Compound; Case; Method; Remark; Result
α-cristobalite SiO2(101) at a single-silanol coverage of 4.9 groups/nm²; "etch step (*O)Si(OH)3 + HCOOH(g) → *OH + Si(OCHO)(OH)3(g) (HCOOH breaking the last Si-O back bond; once the site has reacted with 2 H2O), 1.63 nm² cell"; r²SCAN+rVV10; -; "zero-point correction to the activation barrier (from the adsorbed state) 0.02 eV; zero-point correction to the transition-state energy (relative to the separated reactants) 0.08 eV; zero-point correction to the adsorption energy before reaction 0.06 eV; zero-point correction to the reaction energy (from the separated reactants to the separated products) -0.08 eV"
otherwise H-covered Si0.25Ge0.75(001)-2×1, strained to the lattice of Si (−3.0%); reaction Si2H6(g) → SiH3* + SiH3* (dissociative adsorption) at the two atoms of one dimer (bare Si and bare Si), 2.36 nm² cell; r²SCAN+rVV10; one random arrangement of the alloy; "zero-point correction to the activation barrier (from the adsorbed state) 0.01 eV; zero-point correction to the transition-state energy (relative to the separated reactants) 0.03 eV; zero-point correction to the adsorption energy before reaction 0.02 eV; zero-point correction to the reaction energy (from the separated reactants to the product) 0.04 eV"
Ge(100)-(2×1), OH + H on every dimer, non-alternating (all OH on the same side of the dimer row); reaction O-H* + WF6 → O-WF5* + HF (first ligand exchange), 1.28 nm² cell; r²SCAN+rVV10; -; "zero-point correction to the activation barrier (from the adsorbed state) -0.12 eV; zero-point correction to the transition-state energy (relative to the separated reactants) -0.05 eV; zero-point correction to the adsorption energy before reaction 0.07 eV; zero-point correction to the reaction energy (from the separated reactants to the separated products) -0.07 eV"
otherwise clean 1 ML Ge/Si(001)-(2×1); "reaction SiH2Cl* → SiH2* + Cl* (decomposition of an adsorbed fragment; the group's Cl moves to a surface Ge atom that is three or more bonds from its site, and its Si atom bonds to a surface Ge atom that is two bonds from its site) at the two atoms of one dimer (Ge-SiH2Cl and Ge-Cl), 2.36 nm² cell"; r²SCAN+rVV10; -; zero-point correction to the activation barrier -0.02 eV